rhombohedral WTa₂B₆ (space group R-3m, No. 166) by HSE06 hybrid DFT → near-Fermi-level density of states (DOS, window half-width ≈ 0.4 eV) 0.285 states/eV per atom
orthorhombic Sn₂Ta (space group Fddd, No. 70) by r2SCAN+SOC → near-Fermi-level density of states (DOS, window half-width ≈ 0.4 eV) 0.464 states/eV per atom
CaRu2P2 (space group I4/mmm), neutral Ca vacancy, 25-atom cell by r2SCAN meta-GGA → near-Fermi-level density of states (DOS, window half-width ≈ 0.4 eV) 0.347 states/eV per atom
Ru2NiAg (space group Cmmm), In substituting for Ag, 1 in 9 by DFT (PBEsol) → near-Fermi-level density of states (DOS, window half-width ≈ 0.4 eV) 1.425 states/eV per atom
hexagonal Ga₂Cu₃Mg (space group P6₃/mmc, No. 194) by HSE06 hybrid DFT → near-Fermi-level density of states (DOS, window half-width ≈ 0.4 eV) 0.238 states/eV per atom
tetragonal Zn₂SrBa (space group P4/mmm, No. 123) by r2SCAN+D4+SOC → near-Fermi-level density of states (DOS, window half-width ≈ 0.4 eV) 0.741 states/eV per atom
tetragonal ZnPd₃Y₂Si₄ (space group P-4m2, No. 115), Cu atom occupying a Pd lattice site (5-fold site), substituted fraction x = 1/12 by N12-SX → near-Fermi-level density of states (DOS, window half-width ≈ 0.4 eV) 0.256 states/eV per atom
alpha′-InAg₃ (space group Pm-3m, No. 221), Ni atom occupying an Ag lattice site, Ni doping level: 8.33% by HSE06 hybrid DFT → near-Fermi-level density of states (DOS, window half-width ≈ 0.4 eV) 0.279 states/eV per atom